Computed values

Within r²SCAN, Y3Pd2AuIn3 (P-62m) is found to have a density of states at the Fermi level with spin-orbit coupling of 0.57 per eV per atom.